DFT (PBE) gives CdSb2TiS6 (No. 146) a formation energy of -0.70 eV atom⁻¹.

PET-OMat-S (machine-learned potential) gives a two-dimensional (2D) nanosheet of Sb4SSe5 a formation energy of -0.26 eV atom⁻¹.

DFT (PBE) gives KRbCd2F6 (No. 225) (remark: doubtful) a formation energy of -2.43 eV atom⁻¹.

DFT (PBEsol) predicts that AsNbO4 (No. 115) has a formation energy of -1.83 eV atom⁻¹.

LAK predicts that Li4YNbO6 (No. 5) (remark: doubtful: it includes the strain energy of another functional's geometry) has a formation energy of -2.78 eV atom⁻¹.

DFT (PBE) gives Ta3PtSi4 (Pm) (remark: doubtful: it includes the strain energy of another functional's geometry) a formation energy of -0.30 eV atom⁻¹.

SevenNet-0 (machine-learned potential) predicts that Mg5S4Se (No. 139) has a formation energy of -1.37 eV atom⁻¹.

DFT (LDA) predicts that PbSi5C6 (No. 156) (remark: doubtful: it includes the strain energy of another functional's geometry) has a formation energy of 0.16 eV atom⁻¹.

DFT (LDA) predicts that Sn5Ge3O8 (Cm) (remark: doubtful: it includes the strain energy of another functional's geometry) has a formation energy of -1.42 eV atom⁻¹.

PBE+U gives Sr2MnGa2O6 (No. 64) a formation energy of -2.58 eV atom⁻¹.

PW91 gives thortveitite-type In2Ge2O7 (No. 12) (remark: doubtful: it includes the strain energy of another functional's geometry) a formation energy of -1.62 eV atom⁻¹.

PBE+U predicts that KMnAsO4 (Pna21) has a formation energy of -2.04 eV atom⁻¹.

PET-OMAD-S (machine-learned potential) predicts that In6P2As3Sb (No. 8) has a formation energy of -0.16 eV atom⁻¹.

DFT (PBE) predicts that TiFeO3 (No. 63) has a formation energy of -2.08 eV atom⁻¹. Measurements on TiFeO3 (ilmenite, R-3) find a formation enthalpy of -1233.3 kJ/mol (298 K).

DFT (PBEsol) gives Mo2Re2ZnAl (Cm) a formation energy of -0.04 eV atom⁻¹.

DFT (PBE) gives Si3GeAs4SeO (No. 1) a formation energy of -0.31 eV atom⁻¹.

DFT (PBE) gives TiCrNi2B2 (P-62m) a formation energy of -0.48 eV atom⁻¹.

DFT (r2SCAN) gives NiFe2 (No. 225) a formation energy of 0.39 eV atom⁻¹.

PET-OMAD-S (machine-learned potential) predicts that InSc3Al2N6 (No. 156) has a formation energy of -1.28 eV atom⁻¹.

DFT (PBE) gives Hf2Zr3TiN6 (No. 156) (remark: doubtful: it includes the strain energy of another functional's geometry) a formation energy of -1.84 eV atom⁻¹.

MACE-MPA-0 (machine-learned potential) gives PbCd5SeTe5 (No. 156) a formation energy of -0.46 eV atom⁻¹.

DFT (PBEsol) gives In6P3As2Sb (P3m1) a formation energy of -0.15 eV atom⁻¹.

vdW-DF-cx gives Sn2Ta2TiSe10 (No. 156) a formation energy of -0.67 eV atom⁻¹.

DFT (PBE) predicts that Li2TaNbO6 (No. 83) has a formation energy of -2.57 eV atom⁻¹.